First-principles data

* gas-phase ion-pair formation e⁻ + Si(OMe)(OEt) → Si(OMe)⁺ + OEt⁻ + e⁻: ωB97M-V//ωB97X-D3(BJ) (remark: not checked against measurements) thermochemical threshold energy at 0 K 9.25 eV
* dissociative ionization of gaseous Si(SiH3)F2 to SiF2⁺ + SiH3 + 2e⁻ by electron impact: PBE0-D3(BJ)//ωB97X-D3(BJ) (remark: not checked against measurements) thermochemical threshold energy at 0 K 11.98 eV
* gas-phase ion-pair process e⁻ + SbCl2(SH) → SbCl2⁺ + SH⁻ + e⁻: CCSD(T)//ωB97X-D3(BJ) (remark: not checked against measurements) thermochemical threshold energy at 0 K 8.60 eV
* gas-phase ion-pair formation e⁻ + AlMe3 → AlMe2⁺ + CH3⁻ + e⁻: ωB97M-V//ωB97X-D3(BJ) (remark: not checked against measurements) thermochemical threshold energy at 0 K 9.57 eV
* gas-phase electron-impact dissociative ionization SiFBr3 + e⁻ → F⁺ + SiBr3 + 2e⁻: r2SCAN-D4//ωB97X-D3(BJ) (remark: not checked against measurements) thermochemical threshold energy at 0 K 23.75 eV
* electron-impact cracking of AlHBr gas to AlH⁺ + Br + 2e⁻: PBE0-D3(BJ)//ωB97X-D3(BJ) (remark: not checked against measurements) thermochemical threshold energy at 0 K 11.25 eV
* gas-phase dissociative ionization e⁻ + EtNH2 → CH2NH2 + CH3⁺ + 2 e⁻, parent molecule: ethylamine: CCSD(T)//ωB97X-D3(BJ) thermochemical threshold energy at 0 K 13.29 eV
* the gas-phase ion-pair formation e⁻ + AlMe2(NiPr2) → AlMe2⁻ + NiPr2⁺ (rearranged) + e⁻: ωB97M-V//ωB97X-D3(BJ) (remark: not checked against measurements) thermochemical threshold energy at 0 K 8.24 eV